First-principles data

With DFT (PBEsol), we obtain for AmBr2 (space group P21/c) a formation energy of -1.90 eV/atom.
With vdW-DF-C09, we obtain for Ti₂IrAl₃ (space group Cmmm) (remark: doubtful: it includes the strain energy of another functional's geometry) a formation energy of -0.61 eV/atom.
With WC, we obtain for SrPbGe₂O₆ (space group Fm3̄m) a formation energy of -1.86 eV/atom.
Calculations on Nb2MoRu4Ag (space group P4/mmm) with MACE-MPA-0 (machine-learned potential) (remark: doubtful: it relaxed to a cell whose proportions differ from the given one's by over 8%) yield a formation energy of 0.01 eV/atom.